RPBE run on O vacancy near the o-HfO2(100)/a-SiO2 interface, 5.0 Å into the amorphous SiO2 from interface 1, total charge 0, reaction: Si-Si + H2O → Si-OH + H-Si (remark: one path at one site in one model; may include a change elsewhere in the stack; the products have a lower arrangement; not checked against measurements) finished: FS energy referenced to the separated reactants, neutral site and gas-phase H2O = -0.92 eV